Q: What does GW (G0W0 from PBE) give for Pb3Ca (Pm-3m) (remark: doubtful)?
A: The density of states within about 0.2 eV of the Fermi energy is 0.514 states/eV per atom and the average Fermi velocity is 4.681 10⁵ m/s.

Task: estimate the r2SCAN+D3(BJ)-ATM result for Zr4Pd3Au (Pm).
Answer: density of states within about 0.2 eV of the Fermi energy 0.917 states/eV per atom

Q: What does r2SCAN+SOC give for BaLa2Ir (R-3m) (-1% biaxial strain in the (0001) plane)?
A: The density of states within about 0.2 eV of the Fermi energy is 0.906 states/eV per atom, the average Fermi velocity is 2.956 10⁵ m/s, the strain energy is 1.606 meV/atom and the average of the two in-plane principal stresses (tension taken as positive) is -0.612 GPa.

Task: estimate the HSE06 result for L21 InAg2Gd (strained +6.75% in shear between [110] and [001]).
Answer: density of states within about 0.2 eV of the Fermi energy 0.288 states/eV per atom, spin polarisation near the Fermi level -14.37 % and maximum local spin moment 7.113 μB

Q: What does HSE12s give for FeB-type TiSi (Pnma) (+2.25% shear strain between [001] and [010])?
A: The density of states within about 0.2 eV of the Fermi energy is 0.214 states/eV per atom.

Q: What does r²SCAN give for Zn2InSn2 (I4/mmm)?
A: The density of states within about 0.2 eV of the Fermi energy is 0.347 states/eV per atom.

Task: estimate the rVV10 result for 2H-TaSe2 (-2% strain applied along the [11-20] axis).
Answer: density of states within about 0.2 eV of the Fermi energy 0.853 states/eV per atom, strain energy 3.753 meV/atom and stress along the uniaxial loading direction (positive for tension) -2.719 GPa

Q: What does PBEsol give for cubic Laves phase Ni2Sc?
A: The density of states within about 0.2 eV of the Fermi energy is 0.723 states/eV per atom, the VRH shear modulus G is 71.40 GPa, the E_VRH is 186.4 GPa, the elastic stiffness c11 is 229.0 GPa, the elastic stiffness c12 is 124.6 GPa and the elastic stiffness c44 is 88.09 GPa.

Q: What does r2SCAN+SOC give for Mo5Ag3 (Cmm2)?
A: The density of states within about 0.2 eV of the Fermi energy is 0.670 states/eV per atom.

Task: estimate the PBEsol result for Sn2Fe3 (R-3m) ((0001) in-plane biaxial strain of +3%, no out-of-plane cell relaxation).
Answer: density of states within about 0.2 eV of the Fermi energy 0.557 states/eV per atom, spin polarisation near the Fermi level 10.76 %, maximum local spin moment 2.115 μB, strain energy 24.82 meV/atom and average of the two in-plane principal stresses (tension taken as positive) 7.995 GPa
When unstrained Sn2Fe3 (rhombohedral, R-3m) is measured, the ordered moment is 2.02 μB (for Fe, 4.2 K).

Q: What does LDA give for Au6BBi2 (Fm-3m) (remark: doubtful)?
A: The density of states within about 0.2 eV of the Fermi energy is 0.388 states/eV per atom.

Q: What does r²SCAN give for Zr5Al2C2N (R-3m)?
A: The density of states within about 0.2 eV of the Fermi energy is 0.322 states/eV per atom.